DFT results

Within HSE06+D3(BJ), the neutral point defect Vac$_{\mathrm{Sn}}$ (site 3 of 3) in monoclinic MgSn$_{3}$Zn$_{2}$O$_{6}$ in Cm, #8 (24-atom cell) is found to have a computed widest DOS gap near the Fermi level E$_{F}$ of 1.873 eV and a computed electronic gap between occupied and empty levels of 1.044 eV.
Pd substituting for Rh in HfRhCoIn in I-4m2 (1 in 8) was studied in r²SCAN, where its substitutional energy equals 0.3 eV.
Hf substituting for Ti in TiCuAl2 in Cm (1 in 9) was studied in r²SCAN, where its near-Fermi-level density of states (DOS, window half-width ≈ 0.4 eV) equals 0.594 states/eV per atom.
Within r²SCAN, Cu2TlInTe4 in C2 (remark: doubtful: it includes the strain energy of another functional's geometry) is found to have an excess enthalpy over a mechanical mixture of I$\bar{4}$2d CuInTe$_{2}$ and I$\bar{4}$2d CuTlTe$_{2}$ of 0.818 meV atom⁻¹.
The neutral point defect Vac$_{\mathrm{Al}}$ in hexagonal BaAlGe in P$\bar{6}$m2, #187 (24-atom cell, from the pure elements) was studied in GGA-PBEsol, where its defect formation energy equals 1.1 eV.
SbVO4 in I41md was studied in AK13, where its maximum atom-resolved spin moment equals 1.963 Bohr magnetons.
A neutral Ag vacancy in Ag2Ga2STe3 in C2 (32-atom cell) was studied in GGA-PBEsol, where its computed widest DOS gap near the Fermi level E$_{F}$ equals 0.587 eV and its computed electronic gap between occupied and empty levels equals 0.000 eV.
Within r²SCAN+D3(BJ)-ATM, S substituting for N (next to 1 Mg and 3 Sc) in MgSc6SnN8 in P-42m (1 in 16) (remark: doubtful: it includes the strain energy of another functional's geometry) is found to have a substitutional energy of 0.5 eV.
Within HSE, the (10$\bar{1}$0) facet of hexagonal BaAu$_{5}$ in P6/mmm, #191 (12.0 Å film) (remark: doubtful) is found to have a near-Fermi-level density of states (DOS, window half-width ≈ 0.2 eV) of 0.305 states/eV per atom.
Within HISS+SOC, the (11$\bar{2}$0) facet of trigonal BaGaSnH in P3m1, #156 (4.5 Å film) is found to have a computed E$_{g}$ of 0.8 eV.
Within WC, the point defect Re$_{\mathrm{Zn}}$ in zinc-blende ZnS (6.25% Re) is found to have a computed widest DOS gap near the Fermi level E$_{F}$ of 1.425 eV and a computed electronic gap between occupied and empty levels of 0.000 eV. Experimentally, undoped ZnS (sphalerite, F-43m) has a band gap of 3.6 eV (at Γ).
Within HISS, the (001) facet of orthorhombic FeNi$_{2}$ in Cmcm, #63 (5.2 Å film) (remark: doubtful: it includes the strain energy of another functional's geometry) is found to have a specific surface energy of 1.5 J/m^2.
Within DFT-LDA, the point defect Zn$_{\mathrm{Al}}$ (10-fold site) in orthorhombic Nb$_{2}$Al$_{3}$ in Fdd2, #43 (1 in 18) is found to have a near-Fermi-level density of states (DOS, window half-width ≈ 0.4 eV) of 0.524 states/eV per atom.
Within rMS-RPBEl, Te substituting for S (5-fold site) in Sc3S4 in P-1 (1 in 16) (remark: doubtful: it includes the strain energy of another functional's geometry) is found to have a substitutional energy of 1.7 eV.
monoclinic HfVO$_{4}$ in C2/m, #12 was studied in r²SCAN, where its net magnetic moment μ equals 0.2 Bohr magnetons per atom.
Within HSE, the point defect Ta$_{\mathrm{Nb}}$ in tetragonal KNaLaNbO$_{5}$ in P4/nmm, #129 (1 in 4) is found to have a substitutional energy of -0.5 eV.
The point defect Si$_{\mathrm{Ge}}$ in orthorhombic Ta$_{2}$Ge in Pnma, #62 (1 in 8) was studied in GGA-PBEsol, where its near-Fermi-level density of states (DOS, window half-width ≈ 0.4 eV) equals 0.380 states/eV per atom.
The (100) facet of orthorhombic Mg$_{3}$S$_{2}$Se in Immm, #71 (3.7 Å film) was studied in HSE12s, where its IP equals 6.2 eV.
The (100) facet of orthorhombic silver(III) fluoride in Pnma, #62 (8.6 Å film) was studied in GGA-PBEsol, where its average nearest-neighbor distance equals 1.940 angstrom, its separation of the film's two opposite outermost atomic planes equals 8.190 angstrom and its minimum distance between any two atoms equals 1.872 angstrom.
monoclinic Pt$_{5}$P$_{2}$ in C2/c, #15 was studied in r²SCAN, where its lattice parameter along the a axis equals 10.87 angstrom, its cell parameter along the b axis equals 5.411 angstrom, its unit-cell edge length c equals 7.467 angstrom and its conventional-cell β equals 99.66 deg.
Within PET-MAD-S 1.6 (machine-learned potential), the (100) facet of tetragonal BeCN$_{2}$ in I$\bar{4}$m2, #119 (11.8 Å film) is found to have a specific surface energy of 0.4 J/m^2.
Within r²SCAN+D3(BJ)-ATM, a neutral Ir interstitial in Y8IrZn2 in P-1 (33-atom cell, from the pure elements) (remark: doubtful: it includes the strain energy of another functional's geometry) is found to have a defect formation energy of -1.5 eV.
The neutral point defect Vac$_{\mathrm{In}}$ in orthorhombic InGa$_{3}$AsSb$_{3}$ in Pmm2, #25 (32-atom cell, from the pure elements) was studied in SG4, where its defect formation energy equals 1.8 eV.
The point defect Ru$_{\mathrm{Rh}}$ in cubic ScHfIrRh in F$\bar{4}$3m, #216 (1 in 8) was studied in GGA-PBEsol, where its near-Fermi-level density of states (DOS, window half-width ≈ 0.4 eV) equals 0.607 states/eV per atom.
Within optB88-vdW, the neutral point defect Vac$_{\mathrm{S}}$ (next to 1 Pb and 5 Sn) in tetragonal PbSn$_{4}$S$_{5}$ in I4, #79 (30-atom cell) (remark: doubtful: the cells may differ in a second way, such as a distortion that only some of them made, so their differences needn't come from the stated change) is found to have a computed electronic gap between occupied and empty levels of 0.183 eV.
Within GGA-PBEsol, the (100) facet of orthorhombic BaSr$_{2}$O$_{3}$ in Immm, #71 (9.2 Å film) is found to have an electron affinity of 1.3 eV.
Within r²SCAN, the (100) facet of orthorhombic TaIr in Pmma, #51 (20.6 Å film) is found to have a near-Fermi-level density of states (DOS, window half-width ≈ 0.2 eV) of 0.641 states/eV per atom.
The (110) facet of tetragonal In$_{2}$SbBi in I$\bar{4}$2d, #122 (4.7 Å film) was studied in HLE16, where its IP equals 5.6 eV.
The (110) facet of cubic Ir$_{2}$ZnAl in Fm$\bar{3}$m, #225 (10.6 Å film) was studied in HISS+SOC (remark: doubtful: it includes the strain energy of another functional's geometry), where its specific surface energy equals 2.5 J/m^2.
The neutral point defect Vac$_{\mathrm{Cu}}$ (site 2 of 4) in trigonal AuCu$_{7}$Sn$_{8}$ in P$\bar{3}$m1, #164 (48-atom cell, from the pure elements) was studied in optPBE-vdW (remark: doubtful: it includes the strain energy of another functional's geometry), where its defect formation energy equals 0.2 eV.
Within GGA-PBEsol, the (11$\bar{2}$0) facet of trigonal HgSbP in P3m1, #156 (3.8 Å film) is found to have a computed E$_{g}$ of 0.6 eV.
Within r²SCAN, the neutral point defect Hf$_{\mathrm{V}}$ in tetragonal HfTaV$_{2}$Ge$_{2}$ in P4mm, #99 (24-atom cell) is found to have a near-Fermi-level density of states (DOS, window half-width ≈ 0.4 eV) of 0.431 states/eV per atom.